We ran TASK on r²SCAN geometries on GaN (P63mc) at a doping level of 2.7×10²¹ cm⁻³ (6.25% substitution of Ga by Ti) (neutral dopants in periodic images, cell of undoped host at r2SCAN, Cs, no SOC) (remark: not checked against measurements; another form is close in energy, and other methods may prefer it; dopant states pin the Fermi level, so the carrier count is an estimate) and found that its dopant scattering strength for electrons 1.21 eV from the band edge at scattering vector 0.61 Å⁻¹, as rms matrix element times cell volume is 37 eV Å³.
We ran r2SCAN on the Hf_{Zr}–Oᵢ complex in monoclinic zirconium oxide (charge -2, atom: Zr with 8 O at 2.07 to 2.40 Å, 2.1 Å from the defect) and found that its ground-state Bader charge of Zr is 2.63 e and its change in Zr Bader charge relative to the perfect crystal is -0.03 e.
We ran LAK on r²SCAN geometries on an O atom (bonded to 2 Ga and 1 Zn; to 2 Ga without the defect; 3.81 Å from the defect) at an O vacancy holding two H (charge 0; as two H on metals; the missing O was bonded to 2 Ga and 1 Zn; nearest metals Ga at 1.7 Å, Zn at 1.8 Å, Ga at 2.1 Å, Ga at 3.0 Å and Ga at 3.3 Å) in non-crystalline Ga-Zn oxide of metal composition Ga:Zn = 2:1 (remark: such values missed their lab check; a learned potential made the glass) and found that its electric quadrupole coupling constant C_Q of the O-17 nucleus is -4.89 MHz.
We ran r²SCAN on r²SCAN+rVV10 geometries on a surface O atom (bonded to 2 Hf, and to C of the adsorbate; level with the adsorbate-free surface's top heavy atom) beside intact adsorbed EtCOOH on bare (1̄11) surface of monoclinic HfO₂ (coverage 0.76 × 10¹⁴ cm⁻²) (remark: at best metastable, as a reacted form is lower; a bond of the surface opens) and found that its Bader charge on O in the ground state is -1.27 e and its atoms-in-molecules (AIM) charge on O with the core vacancy present and its charge counted is -0.75 e.
We ran PBEsol ΔSCF on r²SCAN+rVV10 geometries on a surface O atom (bonded to H and Ga, and to Hf of the adsorbate; 0.9 Å below the adsorbate-free surface's top heavy atom) beside intact adsorbed Hf(NEtMe)4 on a-InGaZnO₄ functionalized with OH at 6.9 groups/nm² (coverage 0.43 × 10¹⁴ cm⁻²) (remark: its lab check passed, but had no case like this; one small patch, and a learned potential made the glass; the surface is metastable, as it has a lower form; at best metastable, as a reacted form is lower) and found that its O 1s core-level binding energy (CLBE, from the surface's pre-adsorption vacuum level, aligned to one measured peak) is 536.17 eV and its O 1s core-level shift with respect to the substrate line is 1.52 eV.
When an isolated Zn adatom on Cu(111) (not reacted with the substrate) is calculated with PBEsol (remark: the same calculation in r2SCAN+rVV10 missed its lab check), the Eb = E_slab + E_atom − E_slab+atom is 1.41 eV.
We ran HSE06 ΔSCF on r²SCAN+rVV10 geometries on an S atom (in SH; bonded to H, and to In of the surface) of the adsorbed product of the step H2S → SH* + H* (H2S dissociates at a bond to H) on pristine InAs (110) facet (coverage 0.64 × 10¹⁴ cm⁻²) (remark: not checked against measurements; the product may have lower forms) and found that its S 2p3/2 core-level shift with respect to S bound to 2 H atoms in gaseous H₂S is -4.23 eV.
We ran HSE06 on the Si_{N}–Si_{N} complex in beta-trisilicon tetranitride (P6₃/m) (charge +1, spin 1/2, on the N site with 3 Si at a mean 1.73 Å and the N site with 3 Si at a mean 1.73 Å, about C3 symmetry, nucleus: Si with 4 Si at 2.20 to 2.43 Å, part of the defect, 2.43 Å from the atom with the most spin) (remark: this charge is never the stable one; the isotropic part lacks core polarization) and found that its isotropic HFCC of ²⁹Si is -56.6 MHz and its anisotropic ²⁹Si hyperfine constant b (A∥ = a + 2b) is -42.7 MHz.
We ran ωB97X-D3(BJ) on the product complex of the gas-phase ligand exchange Cu(acac)2 + Al(C2H5)3 → Cu(C2H5)(acac) + Al(C2H5)2(acac) (doublet; acac: acetylacetonate) and found that its Cu–O separation for the bond that undergoes scission in the reaction is 2.24 Å, its Cu–O Mayer BO (bond cleaved in the reaction) is 0.16, its Al–C separation for the bond that undergoes scission in the reaction is 3.88 Å, its Al–C Mayer BO (bond cleaved in the reaction) is 0.00, its Cu–C separation for the bond created by the reaction is 1.95 Å and its MBO(Cu–C) for the bond formed during the reaction is 0.97.
We ran ωB97M-V/SMD//B3LYP-D4 on the first intermediate in H₃PO₄-induced Si–O bond rupture in water for a Si(OH)₃–OSiH₃ cluster representing SiO₂ (2 further explicit waters, etchant at 1 mol/L, associative path; at this point: adduct) and found that its Si-O WBO (bond to leaving group) is 0.60, its IAO atomic charge at the Si centre is 1.88 e and its IAO partial charge of the leaving oxygen atom is -1.04 e.
We ran BEEF-vdW on rev-vdW-DF2 geometries on an ordered monolayer of the phosphonic acid C10H6F17O3P (R-PO(OH)2 → RPO3H* + H*, R = 1H,1H,2H,2H-perfluorodecyl, H* on a surface anion) on clean wz-ZnO(101̄0) surface (2.39 molecules/nm², 2 per cell) (remark: this kind of calculation missed its lab check; such changes were mostly too negative) and found that its coating-induced vacuum level shift without band bending is 0.30 eV.
When substitutional N on an O site near the amorphous SiO₂/amorphous InGaZnO₄ interface (mixed Ga/In/Zn coordination (1/1/2), 3.0 Å inside a-InGaZnO₄ from interface 1) is calculated with TASK (remark: one site in one model; a metastable level in HSE06; the glass itself may hold the carrier; not converged with the cell's size; the same calculation in HSE06 missed its lab check), the (0/-1) charge transition level above the VBM of amorphous InGaZnO₄ is 0.94 eV.
When the V_{Si}–Fᵢ complex in 4H-carborundum (P6₃mc) (at the k site of Si, total magnetic moment 2 μ_B for q = -1 and 1 μ_B for q = -2) is calculated with DD-r²SCAN (remark: the spin is unsure; such values missed their lab check), the Franck–Condon energy EFC in final charge state -1, from the ground-state geometry of initial charge state -2 is 0.36 eV, the S (q = -1, from the q = -2 geometry) is 9.6, the ħΩ (charge -1, -1/-2 configuration coordinate) is 30 meV, the Franck–Condon energy EFC in final charge state -2, from the ground-state geometry of initial charge state -1 is 0.46 eV, the S (q = -2, from the q = -1 geometry) is 8.5 and the ħΩ (charge -2, -1/-2 configuration coordinate) is 48 meV.
We ran DD-r²SCAN on the N_{O} defect in magnesia (total spin moment of 2 μB in the +1 charge state and 1 μB in the 0 charge state) (remark: from an extrapolated curve; such barriers missed their lab check, and real ones can be far lower) and found that its classical hole trapping barrier from configuration-coordinate potential energy curves, defect charge 0 before capture is 0.17 eV.
When Br bound to the V vacancy in vanadium disilicide (P6₂22) (Br coordinated by 4 V and 8 Si, one Si displaced from its site onto the V sublattice, vacancy formation energy included, Br from HBr with H₂ as by-product, removed V referenced to elemental V) is calculated with r²SCAN+rVV10 on rescaled r²SCAN geometries (remark: not checked against measurements), the energy of solution ΔE_sol (ZPE not included) is 7.72 eV and the solution energy E_sol with r²SCAN ZPE is 7.73 eV.
We ran r2SCAN on an O atom (bonded to 2 In and 1 Ga at 1.82 to 2.13 Å) in amorphous 3:1:1 indium-gallium-zinc oxide (pristine, quenched model 6) (remark: such values missed their lab check; a learned potential made the glass) and found that its electric quadrupole coupling constant C_Q of the O-17 nucleus is 5.95 MHz and its asymmetry parameter of the nuclear quadrupole interaction is 0.34.
We ran r²SCAN+rVV10 on rev-vdW-DF2 geometries on an ordered monolayer of the phosphonic acid C11H23O3P (R-PO(OH)2 → RPO3H* + H*, R = undec-10-enyl, H* on a surface anion) on bare anatase TiO2(101) (remark: not checked against measurements; a small difference, which magnifies errors; at one density or more, protons moved, so the layer isn't quite the equation's product) and found that its energy change per molecule added on taking the packing density from 3.45 to 5.17 per nm² (negative if energy is released) is -2.3 eV.
We ran r²SCAN+rVV10 on ZrO₂:Sn (Pca2₁, Sn on 6.25% of cation sites) ((001)-oriented film at -2% biaxial strain, single Zr₃₀Sn₂O₆₄ special quasirandom structure, lowest unconstrained polarization-switching path found for 32 formula units) (remark: not checked against measurements; the path passes a structure below both polar states) and found that its barrier height for polarization switching is 26.6 meV per formula unit.
We ran r²SCAN ΔSCF on Ge on Al's site next to Mg on Al's site in alpha-Al2O3 (R-3c) (charge 0, atom: Ge with 6 O at 1.88 to 1.92 Å, part of the defect) (remark: such values missed their lab check) and found that its Ge 2p core-level binding energy shift relative to substitutional Ge on the Al site in charge state +1 is -0.56 eV, its initial-state component of the Ge 2p XPS chemical shift, referenced to germanium substituting for aluminum in the +1 charge state is -0.57 eV and its final-state contribution to the Ge 2p core-level shift relative to Ge on the Al site in charge state +1 is 0.01 eV.
We ran r²SCAN+rVV10 on atomic N adsorbed on Pt(111), with a quarter layer of O in fcc hollows (2×2) (coverage of 0.94 × 10¹⁴ cm⁻²) (remark: not checked against measurements; the program warned about an electronic state; a lower site may have been missed; at best metastable, as a reacted form is lower in r2SCAN+rVV10; a bond of the surface opens) and found that its adsorption energy, negative when adsorption is favourable is -3.95 eV and its adsorption energy E_ads, with ½ E(N₂) as the adsorbate reference is 0.84 eV.
We ran HSE06 on r²SCAN geometries on an O atom (bonded to 4 Zn; 1.92 Å from the defect) at interstitial H (charge +1; as a hydroxyl; nearest metals Zn at 2.3 Å, Zn at 2.3 Å, Zn at 2.5 Å, Zn at 2.6 Å and Zn at 2.6 Å) in non-crystalline Ga-Zn oxide of metal composition Ga:Zn = 1:5 (remark: such values missed their lab check; a learned potential made the glass) and found that its electric quadrupole coupling constant C_Q of the O-17 nucleus is -2.29 MHz.
When the Si_{La}–V_{O} complex in hexagonal lanthanum(III) oxide (P3̄m1) (charge +3, at three O sites (4-, 6- and 4-coordinated), C1) is calculated with RPBE at r²SCAN's lattice, the average distance between the defect Si atom and 4 neighboring O atoms is 1.679 Å.
When an O atom (bonded to 2 In and 1 Ga; 3.20 Å from the defect) at interstitial H (charge -1; as H on metal; nearest metals Ga at 1.7 Å, In at 1.9 Å, In at 2.4 Å, Ga at 2.9 Å and Ga at 3.4 Å) in non-crystalline In-Ga oxide of metal composition In:Ga = 1:2 is calculated with r2SCAN (remark: such values missed their lab check; a learned potential made the glass; usually not the lowest form at this charge), the electric quadrupole coupling constant C_Q of the O-17 nucleus is 3.97 MHz and the asymmetry parameter of the nuclear quadrupole interaction is 0.57.
When an O atom (bonded to 2 Ga and 2 Zn; 3.11 Å from the defect) at an O vacancy (charge 0; the missing O was bonded to 2 Ga and 1 Zn; nearest metals Ga at 1.5 Å, Ga at 1.6 Å, Zn at 1.9 Å, Ga at 3.5 Å and Zn at 3.5 Å) in amorphous 1:3:2 indium-gallium-zinc oxide is calculated with LAK on r²SCAN geometries (remark: such values missed their lab check; a learned potential made the glass), the electric quadrupole coupling constant C_Q of the O-17 nucleus is 2.91 MHz.